First-principles data

PBE0 gives Zr-site Ga next to Zr-site Si in monoclinic zirconia (P2₁/c) (remark: the host may rearrange around Ga_Zr–Si_Zr(+2); the host may rearrange around Ga_Zr(+1)) an E_b (Ga_Zr⁺ + Si_Zr⁺ → (Ga_Zr–Si_Zr)²⁺, positive means attraction) of 0.63 eV.
PBE0 predicts that Hf-site Al next to Hf-site La in polar orthorhombic hafnium oxide (Pca2₁) (remark: the host may rearrange around Al_Hf–La_Hf(0)) has an E_b (Al_Hf⁰ + La_Hf⁰ → (Al_Hf–La_Hf)⁰, positive means attraction) of 1.63 eV.
PBE0 predicts that Zr on Al's site next to Zr on Al's site in α-Al2O3 (R-3c) has an E_b (Zr_Al⁺ + Zr_Al⁺ → (Zr_Al–Zr_Al)²⁺, positive means attraction) of -0.31 eV, an E_b (Zr_Al⁰ + Zr_Al⁺ → (Zr_Al–Zr_Al)⁺, positive means attraction) of 0.90 eV, an E_b (Zr_Al⁰ + Zr_Al⁰ → (Zr_Al–Zr_Al)⁰, positive means attraction) of 1.48 eV, an E_b (Zr_Al⁻ + Zr_Al⁰ → (Zr_Al–Zr_Al)⁻, positive means attraction) of 2.27 eV and an E_b (Zr_Al⁻ + Zr_Al⁻ → (Zr_Al–Zr_Al)²⁻, positive means attraction) of 1.91 eV.
DFT-r2SCAN gives F on O's site next to interstitial H in β-Ga2O3 (C2/m) an E_b (F_O⁺ + Hᵢ⁺ → (F_O–Hᵢ)²⁺, positive means attraction) of -0.34 eV.
DFT-r2SCAN gives B on Si's site next to B on Si's site in Si2N2O (Cmc21) (remark: the host may rearrange around B_Si–B_Si(+1)) an E_b (B_Si⁰ + B_Si⁺ → (B_Si–B_Si)⁺, positive means attraction) of 1.42 eV.
DFT-HSE06 predicts that Ga-site Be next to an interstitial H atom in wurtzite gallium nitride (P6₃mc) has an E_b (p-type limit, E_F = E_v, positive means attraction) of 1.41 eV, an E_b (E_F = E_v + E_g/2, positive means attraction) of 1.82 eV, an E_b (n-type limit, E_F = E_c, positive means attraction) of 1.09 eV and an E_b (neutral pair from neutral constituents, positive means attraction) of 4.61 eV.
DFT-HSE06 gives a substitutional Ga impurity next to a substitutional Si impurity in diamond-cubic germanium (Fd3̄m) an E_b (p-type limit, E_F = E_v, positive means attraction) of -0.02 eV, an E_b (E_F = E_v + E_g/2, positive means attraction) of -0.02 eV, an E_b (n-type limit, E_F = E_c, positive means attraction) of -0.02 eV and an E_b (neutral pair from neutral constituents, positive means attraction) of -0.02 eV.
DFT-HSE06 gives Mg on Si's site next to interstitial Na in alpha-quartz SiO2 (P3221) (remark: the host may rearrange around Mg_Si(0)) an E_b (neutral pair from neutral constituents, positive means attraction) of 6.85 eV.
DFT-r2SCAN predicts that Ga on the Zn site next to In-site W in IGZO (P2/m) (an ordered alloy) has an E_b (Ga_Zn⁺ + W_In²⁺ → (Ga_Zn–W_In)³⁺, positive means attraction) of -0.61 eV and an E_b (Ga_Zn⁺ + W_In⁺ → (Ga_Zn–W_In)²⁺, positive means attraction) of -0.35 eV.
DFT-r2SCAN predicts that N on the B site next to a B-site vacancy in hexagonal boron nitride (remark: the host may rearrange around N_B–v_B(-3); N_B–v_B(-3) may not be converged; v_B(-3) may not be converged; v_B can rearrange into a lower defect) has an E_b (N_B⁰ + V_B³⁻ → (N_B–V_B)³⁻, positive means attraction) of 1.24 eV.
DFT-HSE06 predicts that Ga-site Sn next to a Ga-site vacancy in zinc-blende gallium arsenide (F4̄3m) (remark: Sn_Ga–v_Ga can rearrange into a lower defect; v_Ga can rearrange into a lower defect) has an E_b (p-type limit, E_F = E_v, positive means attraction) of 0.22 eV, an E_b (E_F = E_v + E_g/2, positive means attraction) of 0.91 eV, an E_b (n-type limit, E_F = E_c, positive means attraction) of 0.93 eV and an E_b (neutral pair from neutral constituents, positive means attraction) of 1.57 eV.
DFT-HSE06 predicts that S-site Cl next to a S-site vacancy in 2H-tungsten disulfide (P6₃/mmc) has an E_b (p-type limit, E_F = E_v, positive means attraction) of 0.05 eV, an E_b (E_F = E_v + E_g/2, positive means attraction) of 0.32 eV, an E_b (n-type limit, E_F = E_c, positive means attraction) of 0.56 eV and an E_b (neutral pair from neutral constituents, positive means attraction) of 0.68 eV.
DFT-HSE06 gives Si-site Mg next to an interstitial O atom in beta-silicon nitride (remark: Mg_Si–O_i can rearrange into a lower defect) an E_b (Mg_Si⁻ + Oᵢ⁰ → (Mg_Si–Oᵢ)⁻, positive means attraction) of 1.06 eV and an E_b (Mg_Si²⁻ + Oᵢ⁰ → (Mg_Si–Oᵢ)²⁻, positive means attraction) of 0.69 eV.
DFT-HSE06 predicts that a silicon divacancy in zinc-blende Si₀.₅Ge₀.₅ (an ordered alloy) (remark: v_Si–v_Si(-2) can rearrange into a lower defect; v_Si–v_Si can rearrange into a lower defect) has an E_b (V_Si⁻ + V_Si⁻ → (V_Si–V_Si)²⁻, positive means attraction) of 0.37 eV.
DFT-HSE06 gives C-site P next to Si-site Sc in 4H-silicon carbide an E_b (p-type limit, E_F = E_v, positive means attraction) of 0.43 eV, an E_b (E_F = E_v + E_g/2, positive means attraction) of 0.60 eV, an E_b (n-type limit, E_F = E_c, positive means attraction) of 0.60 eV and an E_b (neutral pair from neutral constituents, positive means attraction) of 3.27 eV.
DFT-HSE06 predicts that Mg on Sc's site next to a vacancy of Sc in cubic Sc2O3 (Ia-3) (remark: Mg_Sc–v_Sc(-4) may not be converged) has an E_b (Mg_Sc⁻ + V_Sc³⁻ → (Mg_Sc–V_Sc)⁴⁻, positive means attraction) of -0.84 eV.
DFT-r2SCAN gives a vacancy of O next to interstitial H in α-quartz GeO2 (P3121) an E_b (V_O⁰ + Hᵢ⁺ → (V_O–Hᵢ)⁺, positive means attraction) of 0.24 eV.
DFT-HSE06 predicts that La on Zr's site next to Sr on Hf's site in HfZrO4 (Pc) (an ordered alloy) (remark: the host may rearrange around La_Zr–Sr_Hf(+2); the host may rearrange around La_Zr(+2); the host may rearrange around Sr_Hf(+2)) has an E_b (Fermi level at the host's own trapped hole's level, positive means attraction) of -0.14 eV.
PBE0 gives In-site Mg next to an In-site vacancy in bixbyite indium oxide (Ia3̄) (remark: Mg_In–v_In(-4) may not be converged) an E_b (Mg_In⁻ + V_In³⁻ → (Mg_In–V_In)⁴⁻, positive means attraction) of -1.04 eV.
DFT-HSE06 predicts that Ga-site Zn next to an interstitial H atom in 3C-gallium phosphide has an E_b (Zn_Ga⁻ + Hᵢ⁺ → (Zn_Ga–Hᵢ)⁰, positive means attraction) of 0.92 eV and an E_b (Zn_Ga⁻ + Hᵢ⁻ → (Zn_Ga–Hᵢ)²⁻, positive means attraction) of -0.41 eV.
DFT-HSE06 gives La-site Ge next to La-site Zr in hexagonal lanthanum oxide (P3̄m1) (remark: the host may rearrange around Ge_La–Zr_La(+3)) an E_b (Fermi level at the host's own trapped hole's level, positive means attraction) of 0.42 eV.